Computed values

Q: What does r²SCAN give for the Ir 4f core level of cubic Laves phase CaIr2 (reference: iridium, in space group 225)?
A: The core-electron binding energy (CEBE) measured from the Fermi level is 59.65 eV, the core-level ΔEb is -1.15 eV, the core-level shift in the initial-state approximation is -1.14 eV and the final-state contribution to the core-level shift is -0.01 eV.